Computed values

Formula & Symmetry & System & Method & Remark & Result \\
\hline
AlSbO$_{4}$ & Cmmm & conduction electrons & HSE06 + SOC & - & Seebeck coefficient (1e+18 cm⁻³ doping, 300 K) -347 uV/K; Seebeck coefficient (1e+19 cm⁻³ doping, 300 K) -163 uV/K; Seebeck coefficient (1e+20 cm⁻³ doping, 300 K) -46 uV/K \\
Ba$_{10}$P$_{6}$O$_{24}$S & P$\bar{3}$ & valence-band holes & HSE06 + SOC & The holes are so heavy that they may hop rather than move in bands, which the calculation assumes & Seebeck coefficient (1e+18 cm⁻³ doping, 300 K) 720 uV/K; Seebeck coefficient (1e+19 cm⁻³ doping, 300 K) 521 uV/K; Seebeck coefficient (1e+20 cm⁻³ doping, 300 K) 322 uV/K; Seebeck coefficient (1e+21 cm⁻³ doping, 300 K) 117 uV/K \\
Na$_{2}$GeTeO$_{6}$ & P$\bar{3}$1c & conduction electrons & r2SCAN + SOC & - & Seebeck coefficient (1e+18 cm⁻³ doping, 300 K) -397 uV/K; Seebeck coefficient (1e+19 cm⁻³ doping, 300 K) -207 uV/K; Seebeck coefficient (1e+20 cm⁻³ doping, 300 K) -69 uV/K \\
ScYO$_{3}$ & Imma & conduction electrons & r2SCAN + SOC & - & Seebeck coefficient (1e+18 cm⁻³ doping, 300 K) -461 uV/K; Seebeck coefficient (1e+19 cm⁻³ doping, 300 K) -267 uV/K; Seebeck coefficient (1e+20 cm⁻³ doping, 300 K) -104 uV/K; Seebeck coefficient (1e+21 cm⁻³ doping, 300 K) -46 uV/K \\